First-principles data

## HfO2 (space group Pca21), W on Hf's site, charge +1, spin 1/2, about C1 symmetry, nucleus: Hf with 7 O at 2.02 to 2.24 Å, 3.39 Å from the atom with the most spin
HSE06 results
remark: hardly checked against measurements for such a metal; the electron may be partly the host's own; the isotropic part lacks core polarization
principal component of A(¹⁷⁷Hf) with the smallest absolute value: 12.1 MHz
¹⁷⁷Hf A-tensor eigenvalue of intermediate magnitude: 12.6 MHz
¹⁷⁷Hf principal hyperfine coupling constant (largest in magnitude): 14.2 MHz

## cubic NbC (space group Fm-3m), titanium impurity atoms dissolved, Δμ_i ≤ 0 and vacancy E_f ≥ 0 as the only bounds on the rich limits, no limits from other compounds
r2SCAN results
remark: this method missed its lab check; this route is in doubt
equilibrium E_a for Nb-vacancy-assisted diffusion from the ground-state site, Nb-rich: 8.10 eV
equilibrium activation energy for diffusion by the Nb vacancy mechanism, relative to its most stable site (C-rich limit): 8.04 eV

## amorphous Ga2O3, O atom (neighbours Ga at 1.85 Å (which has 5 O), Ga at 1.90 Å (5 O), Ga at 1.94 Å (4 O); 2.62 Å from the defect) at interstitial H (charge -1; as H on metal; nearest metals Ga at 1.7 Å, Ga at 1.8 Å, Ga at 2.6 Å, Ga at 2.9 Å and Ga at 3.2 Å)
HSE06 ΔSCF on r2SCAN geometries results
remark: not checked against measurements; a learned potential made the glass; usually not the lowest form at this charge; without the cell's charged background, about 0.2 eV higher per unit of positive charge
E_B(O 1s) − ⟨E_B(O 1s, defect-free film)⟩: -0.72 eV

## β-Si3N4 (space group P63/m), B on Si's site next to Ti on Si's site, charge 0, spin 1/2, about Cs symmetry, nucleus: Si with 4 N at 1.70 to 1.78 Å, 1.78 Å from the atom with the most spin
HSE06 results
remark: the isotropic part lacks core polarization
weakest principal silicon-29 hyperfine coupling: 24.4 MHz
²⁹Si A-tensor principal component of second-largest magnitude: 24.9 MHz
²⁹Si A-tensor eigenvalue of greatest magnitude: 25.7 MHz

## AlH3(N(CH3)3) adsorbed on Al/Sc-terminated Al3Sc(111) precovered with 3.0 (Cp) per nm², in-plane cell area 2.03 nm²
RPBE//rev-vdW-DF2 results
remark: the same calculation in rev-vdW-DF2 missed its lab check on clean surfaces; the surface itself rearranges; an adsorbed state may be short-lived; it may split as it lands; may include a further rebuilding of the surface; the clean surface's cell may differ in width
coverage-induced change in adsorption energy from the clean surface (positive if weaker): 0.68 eV

## antiferrodistortive SrTiO3, vanadium replacing Ti, charge -1, spin 1, about C1 symmetry, nucleus: O with 1 Ti at 1.85 Å, 1 V at 2.02 Å and 3 Sr at 2.64 to 2.76 Å, 2.02 Å from the atom with the most spin
HSE06 results
remark: some of the distortion may be the host's own
isotropic hyperfine parameter a for ¹⁷O: 3.95 MHz
¹⁷O anisotropic HFCC A_aniso (A∥ = A_iso + 2A_aniso): 0.53 MHz
quadrupolar coupling constant χ of oxygen-17: -1.05 MHz
asymmetry of the EFG tensor: 0.12
net spin within the atom's Voronoi cell: 0.028 electrons
spin-up minus spin-down s occupation in the atom's PAW sphere: -0.001 electrons

## the reaction Pt(CH3)2(CO)2* → Pt(CH2)(CH3)(CO)2* + H* on Si-terminated PtSi(011) (axes b < a < c) precovered with 2.5 H per nm², 1.58 nm² cell
r2SCAN+rVV10//rev-vdW-DF2 results
remark: the same calculation in rev-vdW-DF2 missed its lab check on clean surfaces' barriers
transition-state energy relative to the gas-phase reactant: -0.28 eV
ΔE_TS relative to the clean surface (gas-phase reference for both): 0.76 eV

## diamond (C), Re_C defect, N↑ − N↓ equivalent to 1 μB at q = 0 and 0 μB at q = -1
r2SCAN results
generalized coordinate change ΔQ, charge states 0/-1: 0.18 amu^½ Å
max. atomic displacement, 0/-1: 0.01 Å

## reaction MoO2Cl2* → MoO2Cl* + Cl* on Si-terminated tetragonal MoSi2(112) precovered with 4.0 N(CH3)2 per nm², in-plane cell area 1.24 nm²
harmonic transition-state theory on optB88-vdW//rev-vdW-DF2 results
remark: the same calculation in rev-vdW-DF2 missed its lab check on clean surfaces' barriers; the surface itself rearranges; it may split as it lands; the saddle has no imaginary mode on a rigid slab; may be too fast, as any rise to the separated fragments isn't counted
log10 of the forward rate constant in s⁻¹ at 200 °C: 11.1
log10 of the forward rate constant in s⁻¹ at 300 °C: 11.4
log10 of the forward rate constant in s⁻¹ at 400 °C: 11.6

## diamond cubic Si (space group Fd-3m), Sn on Si's site next to interstitial F, net spin 0 μB at charge +1 and 1 μB at charge 0, in a metastable form at charge +1
DD-r2SCAN results
remark: it has rearranged away from the named sites; one charge is never the lowest (negative U); the pair isn't bound at some charges; from an extrapolated curve; such barriers missed their lab check, and real ones can be far lower
classical electron trapping barrier from configuration-coordinate potential energy curves, defect charge +1 before capture: 0.15 eV
electron capture barrier from Marcus theory (initial charge state +1): 0.02 eV
Marcus barrier for hole capture in charge state 0: 1.72 eV

## zinc-blende SiC, V_Si–P_Si, 3C polytype, charge -1, spin 1, about Cs symmetry, nucleus: Si with 4 C at 1.82 to 1.92 Å, 1.82 Å from the atom with the most spin, mean of 2 alike
HSE06 results
net spin within the atom's Voronoi cell: 0.010 electrons
spin-up minus spin-down s occupation in the atom's PAW sphere: -0.003 electrons
local p-channel spin population (PAW-sphere projection): -0.005 electrons
integrated d spin density inside the atomic PAW sphere: 0.010 electrons

## zinc blende AlN with Li on 8.33% of the cation sites and V on 8.33% of the cation sites, stress-free, one quasi-random Al40Li4V4N48 cell
r2SCAN+rVV10 results
remark: not checked against measurements; an electronic state is unsure
a-axis lattice parameter: 4.384 Å